DFT results

crystal & space group & theory & ΔEf [eV/atom] \\
\hline
Cu7Mn2O8 & P-1 & r2SCAN meta-GGA & -1.0 \\